Simulation summary

| compound | symmetry | system | theory | remark | result |
|---|---|---|---|---|---|
| Mo(110) (clean surface) | - | ordered monolayer of the thiol C12H10S (R-SH → RS* + ½ H2, R = biphenyl-4-yl), areal density 3.58 nm⁻², 1-molecule supercell | rev-vdW-DF2 | this kind of calculation missed its lab check | z_max(molecules) − z_max(uncoated surface), excluding H atoms 8.3 Å |
| extra Ga atom in organosilicate glass (SiCOH) with CH2 as a quarter of its bridges | - | charge state +1, averaged over cells | HSE06 on r²SCAN geometries | not checked against measurements; the glass is a bond-switching model | Em (10 Å, from lowest-energy site) 0.75 eV |
| the reaction CH3CH2CH2C* → CH3CH2CHC* + H* on Co(0001) | - | - | harmonic transition-state theory on r²SCAN+rVV10//rev-vdW-DF2 | the same calculation in rev-vdW-DF2 missed its lab check on barriers | lg(k_fwd/s⁻¹) at 200 °C 8.6; lg(k_fwd/s⁻¹) at 300 °C 9.4; lg(k_fwd/s⁻¹) at 400 °C 9.9; log10 of the site-normalized backward rate constant in s⁻¹ at unit coverages, 300 °C 7.2 |
| initially unpassivated InP(110) with chlorine adsorbed to an areal density of 16.3 atoms/nm² | - | removal of one surface atom as InCl3(g), surface area of 1.47 nm² per cell | HSE06//r²SCAN+rVV10 | not checked against measurements; a rebuilt layer, which a real surface needn't reach; an upper bound | energy of removal at the most favourable site found, using surface ligands where any are needed 0.75 eV |
| SiH3 on acac-precovered Ru(0001) (2.5 acac/nm²) | - | 1.59 nm² cell, acac: acetylacetonate | rev-vdW-DF2 | this method missed its lab check on clean surfaces | formation energy referenced to gas-phase SiH4 and H2 -2.21 eV |
| a-HfO2/a-SiO2 stack | - | Si atom (bonded to 4 O at 1.58 to 1.63 Å; 3.4 Å from the defect's centre; 1.5 Å into the amorphous SiO2 from the interface) at Ti on Hf's site (charge 0; 0.4 Å into the amorphous HfO2 from the interface) in a stack | HSE06 ΔSCF | atoms' shifts narrowly missed their lab check; one small model of the interface; the frozen core made Si's shifts 12% too large in test molecules | Si 2p XPS peak shift toward higher binding energy from the average position inside the amorphous SiO2 before the defect is introduced -0.41 eV |
| first transition state in the aqueous cleavage of the Si-Si bond of Si(OH)3-SiH3 (a cluster model of silicon) by HF2⁻ | - | 4 further explicit waters, etchant at 1 mol/L, associative path; at this point: Si-F forms | ωB97M-V/SMD//B3LYP-D4 | - | Wiberg bond order (WBO) of the silicon–silicon bond to the leaving group 0.90; IAO net charge q(Si) of the central atom 1.51 e; IAO partial charge of the leaving silicon atom 0.32 e; Wiberg bond index of the forming Si–F bond 0.23 |
| antipolar orthorhombic (Pbca) Hf0.5Zr0.5O2 with Gd on 6.25% of the cation sites, Sc on 6.25% of the cation sites and compensating vacancies on 3.12% of the O sites | - | stress-free, one quasi-random Hf14Zr14Gd2Sc2O62 cell | r²SCAN+rVV10 | not checked against measurements; the polar phase is strongly distorted | ΔE vs. Pca2_1 -3.0 meV per formula unit |
| gas-phase reaction TiEt(OMe)3 → TiEt(OMe)2 + OMe | - | - | a collision-limit estimate on ωB97M(2)//PBE0-D3(BJ) | not checked against measurements | log10 of an upper bound on the high-pressure rate constant in s⁻¹ at 200 °C -28.3; log10 of an upper bound on the high-pressure rate constant in s⁻¹ at 300 °C -19.9; log10 of an upper bound on the high-pressure rate constant in s⁻¹ at 400 °C -14.0 |
| Rb2Zn5Sb4 | Cmcm, no. 63 | crystal structure from r2SCAN, cell edges b, a, c in order of increasing length | r²SCAN with spin–orbit coupling | without dispersion, so weakly bound layers or chains may lie too far apart; its Fermi surface is small, so slight doping could change this greatly; it has a gap, or nearly one, in some functional, so may be no metal | areal ballistic conductance for transport normal to the (111) plane 0.0198 ×10¹⁵ S/m² |
| amorphous Al2O3 surface bearing 7.2 OH groups per nm² | - | full inhibitor layer of butanal (bound by butanal → C4H8O*), 1.11 nm² surface unit cell, packing density 4.5 molecules/nm² | optB88-vdW//r²SCAN+rVV10 | r2SCAN+rVV10 missed its lab check on layers' densities and losses; one patch of a glass that a learned potential made; the slab has a lower form; this layer may not form | mean per-molecule reaction energy (ΔE) -0.84 eV; re-adsorption reaction energy of the least strongly bound molecule -1.15 eV |
| amorphous SiC:H with a hydrogen content of 42 at.% (simulation cell Si40C44H60) | - | one CH4 molecule, most favorable site in one cell, center to nearest glass atom 2.69 Å before insertion, shortest contact after insertion 2.19 Å for H–H, no thermal motion | r²SCAN+rVV10 | the glass is a bond-switching model | 7th highest harmonic normal-mode frequency of the gas species with the glass network fixed 1310 cm-1; 8th highest harmonic normal-mode frequency of the gas species with the glass network fixed 1310 cm-1; 9th highest harmonic normal-mode frequency of the gas species with the glass network fixed 1300 cm-1; 10th highest harmonic normal-mode frequency of the gas species with the glass network fixed 220 cm-1; 11th highest harmonic normal-mode frequency of the gas species with the glass network fixed 150 cm-1; 12th highest harmonic normal-mode frequency of the gas species with the glass network fixed 130 cm-1 |
| nitrogen incorporated in place of oxygen in the amorphous Ga2O3 network | - | at an O site with original Ga–O bond lengths of 1.81, 1.89 and 1.90 Å | DD-PBE0 | a learned potential made the glass; not checked against measurements, and a related check on crystals missed; a single hole may be bound too weakly; one site in one model | effective correlation energy U_eff 0.03 eV |
| a-InGaZnO (In:Ga:Zn = 4:2:3) | - | O atom (bonded to 4 Zn; 3.75 Å from the defect) at an O vacancy holding one H (charge +1; as H on metal; the missing O was bonded to 1 In, 1 Ga and 1 Zn; nearest metals Ga at 2.0 Å, Zn at 2.0 Å, In at 2.2 Å, In at 3.2 Å and In at 3.3 Å) | HSE06 on r²SCAN geometries | such values missed their lab check; a learned potential made the glass; includes a lasting rearrangement of the glass | nuclear quadrupole coupling constant C_Q of ¹⁷O 1.68 MHz |
| amorphous Si3N4 surface with 4.3 NH2 nm⁻² and 4.3 NH nm⁻² | - | reaction Mo(C6H6)2 → Mo(C6H6)* + C6H6 at a full inhibitor layer of acetic acid (bound by AcOH + NH2* → C2H3O2* + NH3; 4.3 per nm²), A = 1.16 nm² per cell | optB88-vdW//r²SCAN+rVV10 | not checked against measurements; a structure isn't fully relaxed; from a constrained structure, not a true saddle; its edge-sharing tetrahedra may be unusually reactive; one patch of a glass that a learned potential made; the slab has a lower form; the true top may be higher | ETS relative to the separated reactants 0.37 eV; shift of the transition-state energy by the inhibitor, inhibited less uninhibited surface, each at its best site -0.65 eV |
| freestanding (011)-oriented monoclinic HfO2 (P21/c) thin film with a thickness of 8 cation layers | - | 2 F in place of one O, substitution density 3 per 37 Å² on each surface | PBEsol on r²SCAN+rVV10 geometries | not checked against measurements | surface energy per unit area (mean of both faces, relative to the crystal and free HF and H2O at 0 K) -0.63 J m-2; energy measured from bulk monoclinic (P21/c) and reservoirs of free HF and H2O at 0 K -182.8 meV per cation; oxygen-to-fluorine substitution energy of the bare film per O replaced by 2 F (reactant HF, byproduct H2O, negative if favorable) -1.755 eV; absolute difference in E_vac between the top and bottom surfaces 0.00 eV |